We ran r2SCAN+rVV10 on C5H4MgN2O5 (P21) and found that its E_above_hull is 123 meV atom⁻¹, its cohesive energy (E_coh) is 5.27 eV per atom and its density ρ is 1.97 g/cm^3.

We ran r²SCAN on CsZnBP2O8 (P-1) and found that its electron effective mass at 25° from the normal to the ac plane is 0.54 mₑ, its electron m* at 11° relative to [1−11] is 0.55 mₑ and its electron m* at 19° relative to [10−1] is 0.62 mₑ.

We ran r²SCAN on VW6Cr (Cmmm) and found that its plasma energy is 6.31 eV, its √⟨v_F²⟩ is 7.45 ×10⁵ m/s, its ρ0 × λ is 9.70 ×10⁻¹⁶ Ω m², its minimum plasma frequency is 6.13 eV, its largest principal value of ωp is 6.47 eV and its product of bulk resistivity and mean free path (ρ0λ) along the optimal axis is 9.60 ×10⁻¹⁶ Ω m².

We ran r2SCAN+rVV10 shifted to the HSE06 gap on C15H10Cl2O2 (P-1) and found that its static refractive index n(0) is 1.94, its high-frequency dielectric constant is 3.78, its index of refraction n for 589 nm light is 2.13, its zero-frequency electronic birefringence Δn(0) is 0.766, its birefringence at a wavelength of 589 nm is 1.094 and its direct-transition absorption onset at α = 1 × 10⁴ cm⁻¹ is 2.58 eV.